(110) surface of GaAs, initially bare, with 3.0 chlorine atoms added per square nanometer, recoil ejection of GaCl from the surface, kick along the outward normal to the group GaCl as a whole with ligands that it shared with its neighbours, which has 3 Ga-As and 1 Cl-Ga bonds to the surface and whose Ga lies 1.91 Å below the highest atom, 1.35 nm² cell at 0 K, one trajectory after a recoil of 5.882 eV; r2SCAN molecular dynamics; m(GaCl) within the atomic spheres at t = 16.54 fs: 0.00 μB; m(GaCl) within the atomic spheres at t = 35.43 fs: 0.00 μB; m(GaCl) within the atomic spheres at t = 59.98 fs: 0.00 μB; m(GaCl) within the atomic spheres at t = 88.41 fs: 0.00 μB; m(GaCl) within the atomic spheres at t = 125.55 fs: 0.03 μB; m(GaCl) within the atomic spheres at t = 172.67 fs: 0.04 μB